Calculated properties

compound; case; theory; remark; result
amorphous phase of In-Ga-Zn-O with 3:1:2 cation stoichiometry; "O atom (bonded to 2 In and 2 Zn; 2.37 Å from the defect) at interstitial H (charge -1; as H on metal; nearest metals In at 1.7 Å, Zn at 2.4 Å, Zn at 2.4 Å, Zn at 2.5 Å and In at 2.8 Å)"; r²SCAN; "not checked against measurements; a learned potential made the glass; usually not the lowest form at this charge; without the cell's charged background, about 0.2 eV higher per unit of positive charge; with the core hole its sign may differ"; "initial-state O 1s binding energy relative to the average for oxygen in the defect-free film -0.76 eV; defect-induced initial-state shift in the O 1s binding energy of the same atom -0.64 eV"
amorphous phase of In-Ga-Zn-O with 1:1:4 cation stoichiometry; "O atom (bonded to 2 Ga and 2 Zn; 3.09 Å from the defect) at interstitial H (charge -1; as a hydroxyl; nearest metals Zn at 2.4 Å, Zn at 2.5 Å, Ga at 2.5 Å, Ga at 2.8 Å and In at 3.2 Å)"; r²SCAN; "not checked against measurements; a learned potential made the glass; it may ionize in a larger cell; metals trap two of the electrons, and in HSE06 such forms are almost never as stable as charge +1; includes a lasting rearrangement of the glass; without the cell's charged background, about 0.2 eV higher per unit of positive charge; with the core hole its sign may differ"; "initial-state O 1s binding energy relative to the average for oxygen in the defect-free film 0.26 eV; defect-induced initial-state shift in the O 1s binding energy of the same atom -0.19 eV"
amorphous In-Zn oxide (In:Zn = 1:2); "O atom (bonded to 4 In; 2.70 Å from the defect) at an O vacancy (charge 0; the missing O was bonded to 1 In and 3 Zn; nearest metals In at 1.3 Å, Zn at 1.7 Å, Zn at 2.4 Å, Zn at 2.6 Å and Zn at 3.5 Å)"; r²SCAN; "not checked against measurements; a learned potential made the glass; with the core hole its sign may differ"; "initial-state O 1s binding energy relative to the average for oxygen in the defect-free film 0.35 eV; defect-induced initial-state shift in the O 1s binding energy of the same atom 0.20 eV"
amorphous phase of In-Ga-Zn-O with 1:3:2 cation stoichiometry; O atom (neighbours Ga at 1.87 Å (which has 4 O), Zn at 1.95 Å (4 O), In at 2.15 Å (6 O), In at 2.24 Å (6 O)), defect-free, quenched sample 2; r²SCAN; "not checked against measurements; a learned potential made the glass"; initial-state O 1s binding energy relative to the average for oxygen in the defect-free film 0.28 eV
amorphous Al2O3 on amorphous InGaZn4O7; model's only O atom bonded to two Zn and one Al in the amorphous Al2O3 in a stack; PBEsol on HSE06 geometries; "atoms' shifts narrowly missed their lab check; one small model of the interface; includes this model's interface dipole"; O 1s ΔBE (initial state) vs. the a-InGaZn4O7 interior average -1.29 eV
amorphous In-Ga-Zn oxide (In:Ga:Zn = 3:2:1); "O atom (bonded to 2 In and 1 Ga; 3.40 Å from the defect) at an O vacancy (charge +2; the missing O was bonded to 2 In and 1 Ga; nearest metals In at 2.0 Å, In at 2.4 Å, Ga at 2.6 Å, Ga at 3.0 Å and Ga at 3.4 Å)"; r²SCAN; "not checked against measurements; a learned potential made the glass; without the cell's charged background, about 0.2 eV higher per unit of positive charge; with the core hole its sign may differ"; "initial-state O 1s binding energy relative to the average for oxygen in the defect-free film 0.21 eV; defect-induced initial-state shift in the O 1s binding energy of the same atom 0.02 eV"
amorphous phase of In-Ga-Zn-O with 2:1:2 cation stoichiometry; "O atom (bonded to 2 In and 1 Ga; to 2 In, 1 Ga and 1 Zn without the defect; 2.97 Å from the defect) at an O vacancy (charge +2; the missing O was bonded to 2 Ga and 1 Zn; nearest metals Zn at 2.1 Å, Ga at 2.3 Å, Ga at 2.8 Å, Zn at 3.1 Å and In at 3.1 Å)"; r²SCAN; "not checked against measurements; a learned potential made the glass; without the cell's charged background, about 0.2 eV higher per unit of positive charge; with the core hole its sign may differ"; "initial-state O 1s binding energy relative to the average for oxygen in the defect-free film 0.40 eV; defect-induced initial-state shift in the O 1s binding energy of the same atom 0.15 eV"
amorphous InGaZnO4 (cooled at 270 K/ps); "O atom (bonded to 2 In, 1 Ga and 1 Zn; 3.20 Å from the defect) at interstitial H (charge -1; as a hydroxyl; nearest metals Zn at 2.5 Å, In at 2.7 Å, Ga at 2.9 Å, In at 3.0 Å and In at 3.0 Å)"; r²SCAN; "not checked against measurements; a learned potential made the glass; it may ionize in a larger cell; metals trap two of the electrons, and in HSE06 such forms are almost never as stable as charge +1; without the cell's charged background, about 0.2 eV higher per unit of positive charge; with the core hole its sign may differ"; "initial-state O 1s binding energy relative to the average for oxygen in the defect-free film 0.59 eV; defect-induced initial-state shift in the O 1s binding energy of the same atom -0.02 eV"
amorphous phase of In-Ga-Zn-O with 1:1:2 cation stoichiometry; "O atom (bonded to 1 In, 1 Ga and 1 Zn; to 1 In, 1 Ga and 2 Zn without the defect; 1.61 Å from the defect) at interstitial H (charge +1; as a hydroxyl; nearest metals Zn at 2.3 Å, Ga at 2.4 Å, Ga at 2.7 Å, Zn at 2.9 Å and Zn at 3.1 Å)"; r²SCAN; "not checked against measurements; a learned potential made the glass; includes a lasting rearrangement of the glass; without the cell's charged background, about 0.2 eV higher per unit of positive charge; with the core hole its sign may differ"; "initial-state O 1s binding energy relative to the average for oxygen in the defect-free film 0.06 eV; defect-induced initial-state shift in the O 1s binding energy of the same atom 0.14 eV"
amorphous phase of In-Ga-Zn-O with 10:1:1 cation stoichiometry; "O atom (bonded to 4 In; to 3 In without the defect; 2.72 Å from the defect) at an O vacancy holding two H (charge +2; as one H on metal and a hydroxyl; the missing O was bonded to 3 In and 1 Zn; nearest metals In at 1.9 Å, In at 2.3 Å, Zn at 2.6 Å, In at 2.8 Å and In at 3.4 Å)"; r²SCAN; "not checked against measurements; a learned potential made the glass; without the cell's charged background, about 0.2 eV higher per unit of positive charge; with the core hole its sign may differ"; "initial-state O 1s binding energy relative to the average for oxygen in the defect-free film 0.48 eV; defect-induced initial-state shift in the O 1s binding energy of the same atom 0.48 eV"
amorphous In-Ga-Zn oxide (In:Ga:Zn = 2:1:1); "O atom (bonded to 1 In and 3 Zn; 3.90 Å from the defect) at an O vacancy (charge +2; the missing O was bonded to 1 In, 1 Ga and 2 Zn; nearest metals Zn at 1.9 Å, Ga at 2.0 Å, In at 2.0 Å, Zn at 2.7 Å and Zn at 3.7 Å)"; r²SCAN; "not checked against measurements; a learned potential made the glass; includes a lasting rearrangement of the glass; without the cell's charged background, about 0.2 eV higher per unit of positive charge; with the core hole its sign may differ"; "initial-state O 1s binding energy relative to the average for oxygen in the defect-free film 0.10 eV; defect-induced initial-state shift in the O 1s binding energy of the same atom -0.07 eV"
amorphous phase of In-Ga-Zn-O with 5:1:3 cation stoichiometry; "O atom (bonded to 3 In and 1 Zn; 2.88 Å from the defect) at an O vacancy (charge +2; the missing O was bonded to 3 In and 1 Zn; nearest metals Zn at 2.1 Å, In at 2.5 Å, In at 2.8 Å, In at 2.9 Å and Zn at 3.2 Å)"; r²SCAN; "not checked against measurements; a learned potential made the glass; includes a lasting rearrangement of the glass; without the cell's charged background, about 0.2 eV higher per unit of positive charge; with the core hole its sign may differ"; "initial-state O 1s binding energy relative to the average for oxygen in the defect-free film 0.08 eV; defect-induced initial-state shift in the O 1s binding energy of the same atom 0.04 eV"